Ba4Hf3ZrO10S2 (P4mm), +1% biaxial strain in the (001) plane
functional: DFT (PBE)
unit-cell edge length a: 6.019 Å
lattice parameter c: 9.291 Å
density ρ: 6.908 g cm⁻³
average distance from each atom to its closest neighbor: 2.328 Å
distance from barium to the closest atom in its first coordination shell: 2.965 Å
longest Ba–neighbour distance in the first coordination sphere: 3.018 Å

tetragonal Ba2 O6 Sn1 Ti1 (P4/mmm)
functional: DFT (PBEsol)
unit-cell edge length a: 4.067 Å
lattice parameter c: 8.098 Å
density ρ: 6.659 g cm⁻³
average distance from each atom to its closest neighbor: 2.166 Å

orthorhombic Co1 Fe2 Ni1 (Pmm2)
functional: DFT (PBEsol)
unit-cell edge length a: 3.487 Å
b lattice parameter: 4.951 Å
lattice parameter c: 7.457 Å
density ρ: 8.874 g cm⁻³
average distance from each atom to its closest neighbor: 2.467 Å
distance from nickel to the closest atom in its first coordination shell: 2.470 Å

orthorhombic Co1 Mo1 Nb1 Ru1 (Pmmm), (100) biaxial strain, ε = -1%
functional: DFT (PBEsol)
unit-cell edge length a: 3.743 Å
b lattice parameter: 3.818 Å
lattice parameter c: 3.879 Å
density ρ: 10.45 g cm⁻³
average distance from each atom to its closest neighbor: 2.673 Å
distance from cobalt to the closest atom in its first coordination shell: 2.673 Å

monoclinic As1 Au1 Cu2 S1 Se3 (Cm), [001] axis strained uniaxially by +3%
functional: DFT (PBE)
unit-cell edge length a: 8.047 Å
b lattice parameter: 7.921 Å
lattice parameter c: 5.740 Å
density ρ: 6.063 g cm⁻³
average distance from each atom to its closest neighbor: 2.373 Å
distance from sulfur to the closest atom in its first coordination shell: 2.270 Å

rhombohedral K1 N2 O8 Sb1 (R-3), (0001) biaxial strain, ε = +3%
functional: DFT (PBE)
unit-cell edge length a: 4.749 Å
lattice parameter c: 23.35 Å
density ρ: 3.460 g cm⁻³
average distance from each atom to its closest neighbor: 1.562 Å
distance from nitrogen to the closest atom in its first coordination shell: 1.237 Å
longest N–neighbour distance in the first coordination sphere: 1.237 Å

trigonal ordered Mg0.5Zn0.5O (P3m1), (0001) biaxial strain, ε = +1%
functional: DFT (PBE)
unit-cell edge length a: 3.331 Å
lattice parameter c: 10.32 Å
density ρ: 4.074 g cm⁻³
average distance from each atom to its closest neighbor: 2.004 Å
distance from zinc to the closest atom in its first coordination shell: 2.009 Å
longest Zn–neighbour distance in the first coordination sphere: 2.028 Å

CsRbSnF6 (P3m1)
functional: DFT (PBEsol)
unit-cell edge length a: 6.180 Å
lattice parameter c: 4.911 Å
density ρ: 4.611 g cm⁻³
average distance from each atom to its closest neighbor: 2.216 Å

orthorhombic B2 Co1 Mn1 (Pmn21), [100] axis strained uniaxially by -0.5%
functional: DFT (PBEsol)
unit-cell edge length a: 2.995 Å
b lattice parameter: 5.233 Å
lattice parameter c: 3.979 Å
density ρ: 7.218 g cm⁻³
average distance from each atom to its closest neighbor: 1.956 Å
distance from cobalt to the closest atom in its first coordination shell: 2.079 Å

tetragonal Ga1 Se1 Te1 Tl1 (P4mm)
functional: DFT (PBEsol)
unit-cell edge length a: 3.413 Å
lattice parameter c: 8.701 Å
density ρ: 7.877 g cm⁻³
average distance from each atom to its closest neighbor: 3.048 Å
distance from selenium to the closest atom in its first coordination shell: 2.683 Å
longest Se–neighbour distance in the first coordination sphere: 2.683 Å

tetragonal Ca1 Ni4 Sn2 (I4/mcm)
functional: DFT (PBE)
unit-cell edge length a: 7.688 Å
lattice parameter c: 7.876 Å

trigonal Hf1 S1 Se1 (P3m1), [1-100] axis strained uniaxially by -1.5%
functional: PBE+D3(BJ)
unit-cell edge length a: 3.618 Å
lattice parameter c: 5.938 Å
density ρ: 7.080 g cm⁻³
average distance from each atom to its closest neighbor: 2.567 Å
distance from sulfur to the closest atom in its first coordination shell: 2.524 Å
longest S–neighbour distance in the first coordination sphere: 2.533 Å

hexagonal Ag1 Al1 (P-6m2), (0001) biaxial strain, ε = -1.6%
functional: DFT-LDA
unit-cell edge length a: 2.851 Å
lattice parameter c: 4.401 Å
density ρ: 7.228 g cm⁻³
average distance from each atom to its closest neighbor: 2.748 Å
distance from silver to the closest atom in its first coordination shell: 2.748 Å
longest Ag–neighbour distance in the first coordination sphere: 2.851 Å

rhombohedral In2 N5 Sc2 Y1 (R3m)
functional: DFT-LDA
unit-cell edge length a: 3.257 Å
lattice parameter c: 39.39 Å
density ρ: 6.587 g cm⁻³
average distance from each atom to its closest neighbor: 2.276 Å
distance from indium to the closest atom in its first coordination shell: 2.295 Å
longest In–neighbour distance in the first coordination sphere: 2.317 Å

orthorhombic Cs1 F5 V1 (Pmc21)
functional: PBE+U
unit-cell edge length a: 5.823 Å
b lattice parameter: 8.233 Å
lattice parameter c: 11.04 Å

orthorhombic Si2 Ti1 V1 (Cmmm), under an applied pressure of 4 GPa
functional: DFT (PBE)
unit-cell edge length a: 3.449 Å
b lattice parameter: 4.206 Å
lattice parameter c: 7.420 Å
density ρ: 4.782 g cm⁻³
average distance from each atom to its closest neighbor: 2.508 Å
distance from titanium to the closest atom in its first coordination shell: 2.585 Å